DFT results

Within r²SCAN, SrAg4In6 (P-6m2) is found to have a strontium 4d density of states at the Fermi energy per eV per strontium atom of 0.38, a silver 4d density of states at the Fermi energy per eV per silver atom of 0.053, an indium 5s density of states at the Fermi energy per eV per indium atom of 0.13 and an indium 5p density of states at the Fermi energy per eV per indium atom of 0.38.

Pt6CuZn3 (P21/m) was studied in r²SCAN, where its platinum 5d density of states at the Fermi energy per eV per platinum atom equals 0.66, its copper 3d density of states at the Fermi energy per eV per copper atom equals 0.28 and its zinc 3d density of states at the Fermi energy per eV per zinc atom equals 0.009.

Within r²SCAN, ZrNbFe (Amm2) is found to have a zirconium 4d density of states at the Fermi energy per eV per zirconium atom of 0.73, a niobium 4d density of states at the Fermi energy per eV per niobium atom of 0.76 and an iron 3d density of states at the Fermi energy per eV per iron atom of 0.64.

Within r²SCAN, Sr6Ag3Fe5O10Se4 (C222) is found to have a silver 4d density of states at the Fermi energy per eV per silver atom of 0.024, a strontium 4d density of states at the Fermi energy per eV per strontium atom of 0.027, an iron 3d density of states at the Fermi energy per eV per iron atom of 1.44, an oxygen 2p density of states at the Fermi energy per eV per oxygen atom of 0.074 and a selenium 4p density of states at the Fermi energy per eV per selenium atom of 0.041.

YPt2Si (Cmcm) was studied in r²SCAN, where its yttrium 4d density of states at the Fermi energy per eV per yttrium atom equals 0.33, its platinum 5d density of states at the Fermi energy per eV per platinum atom equals 0.16 and its silicon 3p density of states at the Fermi energy per eV per silicon atom equals 0.32.

Within r²SCAN, LaPtAs (P63/mmc) is found to have a lanthanum 5d density of states at the Fermi energy per eV per lanthanum atom of 0.34, a lanthanum 4f density of states at the Fermi energy per eV per lanthanum atom of 0.033, a platinum 5d density of states at the Fermi energy per eV per platinum atom of 0.060, an arsenic 4s density of states at the Fermi energy per eV per arsenic atom of 0.001 and an arsenic 4p density of states at the Fermi energy per eV per arsenic atom of 0.081.

Within r²SCAN, Ti4AuZnN2 (P-6m2) is found to have a titanium 3d density of states at the Fermi energy per eV per titanium atom of 0.62, a gold 5d density of states at the Fermi energy per eV per gold atom of 0.076, a zinc 3d density of states at the Fermi energy per eV per zinc atom of 0.020 and a nitrogen 2p density of states at the Fermi energy per eV per nitrogen atom of 0.034.

U3ZrC4 (P2/c) was studied in r²SCAN, where its uranium 6d density of states at the Fermi energy per eV per uranium atom equals 0.33, its uranium 5f density of states at the Fermi energy per eV per uranium atom equals 1.32, its zirconium 4d density of states at the Fermi energy per eV per zirconium atom equals 0.36 and its carbon 2p density of states at the Fermi energy per eV per carbon atom equals 0.048.

Within r²SCAN, ZrAgZnSn (Pmmm) is found to have a zirconium 4d density of states at the Fermi energy per eV per zirconium atom of 0.88, a silver 4d density of states at the Fermi energy per eV per silver atom of 0.047, a zinc 3d density of states at the Fermi energy per eV per zinc atom of 0.008, a tin 5s density of states at the Fermi energy per eV per tin atom of 0.007 and a tin 5p density of states at the Fermi energy per eV per tin atom of 0.12.

Sc2HfRu3Si3 (Amm2) was studied in r²SCAN, where its scandium 3d density of states at the Fermi energy per eV per scandium atom equals 0.23, its hafnium 5d density of states at the Fermi energy per eV per hafnium atom equals 0.30, its ruthenium 4d density of states at the Fermi energy per eV per ruthenium atom equals 0.36 and its silicon 3p density of states at the Fermi energy per eV per silicon atom equals 0.11.

Within r²SCAN, Y5Si3C (P63/mcm) is found to have an yttrium 4d density of states at the Fermi energy per eV per yttrium atom of 0.67, a silicon 3p density of states at the Fermi energy per eV per silicon atom of 0.65 and a carbon 2p density of states at the Fermi energy per eV per carbon atom of 0.78.

Within r²SCAN, Tb2Ni3B6 (Cmmm) is found to have a terbium 5d density of states at the Fermi energy per eV per terbium atom of 0.42, a nickel 3d density of states at the Fermi energy per eV per nickel atom of 0.46 and a boron 2p density of states at the Fermi energy per eV per boron atom of 0.16.

Within r²SCAN, Ni14CuAl (Amm2) is found to have a nickel 3d density of states at the Fermi energy per eV per nickel atom of 1.08, a copper 3d density of states at the Fermi energy per eV per copper atom of 0.18 and an aluminum 3p density of states at the Fermi energy per eV per aluminum atom of 0.22.

In13Sn3 (Amm2) was studied in r²SCAN, where its indium 5s density of states at the Fermi energy per eV per indium atom equals 0.11, its indium 5p density of states at the Fermi energy per eV per indium atom equals 0.31, its tin 5s density of states at the Fermi energy per eV per tin atom equals 0.070 and its tin 5p density of states at the Fermi energy per eV per tin atom equals 0.44.

SrPd6Ag6 (Immm) was studied in r²SCAN, where its strontium 4d density of states at the Fermi energy per eV per strontium atom equals 0.19, its palladium 4d density of states at the Fermi energy per eV per palladium atom equals 0.39 and its silver 4d density of states at the Fermi energy per eV per silver atom equals 0.039.

Ni6AlGe (P4/mmm) was studied in r²SCAN, where its nickel 3d density of states at the Fermi energy per eV per nickel atom equals 0.73, its aluminum 3p density of states at the Fermi energy per eV per aluminum atom equals 0.17, its germanium 4s density of states at the Fermi energy per eV per germanium atom equals 0.031 and its germanium 4p density of states at the Fermi energy per eV per germanium atom equals 0.22.

AuIBr (P-1) was studied in r²SCAN+rVV10, where its gold 5d density of states at the Fermi energy per eV per gold atom equals 0.44, its iodine 5p density of states at the Fermi energy per eV per iodine atom equals 0.51 and its bromine 4p density of states at the Fermi energy per eV per bromine atom equals 0.48.

Within r²SCAN, Pd7AuP2 (I4/mmm) is found to have a palladium 4d density of states at the Fermi energy per eV per palladium atom of 0.39, a gold 5d density of states at the Fermi energy per eV per gold atom of 0.24 and a phosphorus 3p density of states at the Fermi energy per eV per phosphorus atom of 0.60.

Within r²SCAN, Rh2FeGa (P4/mmm) is found to have a rhodium 4d density of states at the Fermi energy per eV per rhodium atom of 0.36, an iron 3d density of states at the Fermi energy per eV per iron atom of 0.38, a gallium 4s density of states at the Fermi energy per eV per gallium atom of 0.006 and a gallium 4p density of states at the Fermi energy per eV per gallium atom of 0.066.

Yb2Ru2O7 pyrochlore was studied in r²SCAN, where its ytterbium 5d density of states at the Fermi energy per eV per ytterbium atom equals 0.031, its ytterbium 4f density of states at the Fermi energy per eV per ytterbium atom equals 3.42, its ruthenium 4d density of states at the Fermi energy per eV per ruthenium atom equals 0.74 and its oxygen 2p density of states at the Fermi energy per eV per oxygen atom equals 0.14.

Within r²SCAN, YRuP (Pnma) is found to have an yttrium 4d density of states at the Fermi energy per eV per yttrium atom of 0.35, a ruthenium 4d density of states at the Fermi energy per eV per ruthenium atom of 0.54 and a phosphorus 3p density of states at the Fermi energy per eV per phosphorus atom of 0.15.

AgCo(SO4)2 (C2/m) was studied in r²SCAN+U, where its silver 4d density of states at the Fermi energy per eV per silver atom equals 0.28, its cobalt 3d density of states at the Fermi energy per eV per cobalt atom equals 0.25, its sulfur 3p density of states at the Fermi energy per eV per sulfur atom equals 0.004 and its oxygen 2p density of states at the Fermi energy per eV per oxygen atom equals 0.065.

Within r²SCAN, La12Rh2Ir5 (C2/m) is found to have a lanthanum 5d density of states at the Fermi energy per eV per lanthanum atom of 0.84, a lanthanum 4f density of states at the Fermi energy per eV per lanthanum atom of 0.074, a rhodium 4d density of states at the Fermi energy per eV per rhodium atom of 0.13 and an iridium 5d density of states at the Fermi energy per eV per iridium atom of 0.17.

Within r²SCAN, MnPd9Al2 (P4/mmm) is found to have a manganese 3d density of states at the Fermi energy per eV per manganese atom of 0.29, a palladium 4d density of states at the Fermi energy per eV per palladium atom of 0.81 and an aluminum 3p density of states at the Fermi energy per eV per aluminum atom of 0.14.

V3CrRh (C2/m) was studied in r²SCAN, where its vanadium 3d density of states at the Fermi energy per eV per vanadium atom equals 0.85, its chromium 3d density of states at the Fermi energy per eV per chromium atom equals 0.62 and its rhodium 4d density of states at the Fermi energy per eV per rhodium atom equals 0.55.

CaRh2Zn9 (I41/amd) was studied in r²SCAN, where its calcium 3d density of states at the Fermi energy per eV per calcium atom equals 0.48, its rhodium 4d density of states at the Fermi energy per eV per rhodium atom equals 0.55 and its zinc 3d density of states at the Fermi energy per eV per zinc atom equals 0.010.

Mn2Ir5SnB2 (P4/mbm) was studied in r²SCAN, where its manganese 3d density of states at the Fermi energy per eV per manganese atom equals 0.098, its iridium 5d density of states at the Fermi energy per eV per iridium atom equals 0.20, its tin 5s density of states at the Fermi energy per eV per tin atom equals 0.006, its tin 5p density of states at the Fermi energy per eV per tin atom equals 0.074 and its boron 2p density of states at the Fermi energy per eV per boron atom equals 0.074.

Within r²SCAN, Ni5AlP (P4/mmm) is found to have a nickel 3d density of states at the Fermi energy per eV per nickel atom of 0.15, an aluminum 3p density of states at the Fermi energy per eV per aluminum atom of 0.098 and a phosphorus 3p density of states at the Fermi energy per eV per phosphorus atom of 0.094.

Within r²SCAN, CoMn2Se4 (C2/m) is found to have a cobalt 3d density of states at the Fermi energy per eV per cobalt atom of 0.36, a manganese 3d density of states at the Fermi energy per eV per manganese atom of 0.23 and a selenium 4p density of states at the Fermi energy per eV per selenium atom of 0.41.

Within r²SCAN, Rh6Zn5Si (Immm) is found to have a rhodium 4d density of states at the Fermi energy per eV per rhodium atom of 0.50, a zinc 3d density of states at the Fermi energy per eV per zinc atom of 0.017 and a silicon 3p density of states at the Fermi energy per eV per silicon atom of 0.17.

Within r²SCAN, La6Cu5Al (Cmmm) is found to have a lanthanum 5d density of states at the Fermi energy per eV per lanthanum atom of 0.98, a lanthanum 4f density of states at the Fermi energy per eV per lanthanum atom of 0.11, a copper 3d density of states at the Fermi energy per eV per copper atom of 0.12 and an aluminum 3p density of states at the Fermi energy per eV per aluminum atom of 0.37.

Within r²SCAN, Cr16SiC4 (C2/m) is found to have a chromium 3d density of states at the Fermi energy per eV per chromium atom of 0.70, a silicon 3p density of states at the Fermi energy per eV per silicon atom of 0.13 and a carbon 2p density of states at the Fermi energy per eV per carbon atom of 0.087.